Simulation summary

1. BaMgGa₃ (I4̄m2, tetragonal): r²SCAN+rVV10 ρ 5.27 g/cm³, energy relative to competing phases -2 meV atom⁻¹, cohesive energy 3.09 eV/atom, DOS at E_F 0.36 per eV per atom
2. Ag₃Au₂SbTe₄ (Cmc2₁, orthorhombic): r²SCAN+rVV10 net magnetic moment μ 0.00 Bohr magnetons per atom
3. Pd₅InP (P4/mmm, tetragonal): DFT (r2SCAN) ΔE_f -0.60 eV/atom
4. Y2SbS3I3 (P21/m): r²SCAN+D4 ρ 4.14 g/cm³, energy relative to competing phases 37 meV atom⁻¹
5. LaBiOSe₂ (P4/nmm, tetragonal): r²SCANh ΔE_f -1.94 eV/atom
6. Tl₂Ba₂O₃ (R3̄m, rhombohedral): r²SCAN+rVV10 ρ 7.92 g/cm³, cohesive energy 4.44 eV/atom
7. Y₂In₃N₅ (P2₁, monoclinic): DFT (r2SCAN) ρ 5.96 g/cm³, energy relative to competing phases 100 meV atom⁻¹, cohesive energy 4.68 eV/atom
8. NpFe₄P₁₂ (Im3̄, cubic): DFT (r2SCAN) G-modulus 146.8 GPa, Young's modulus E 341 GPa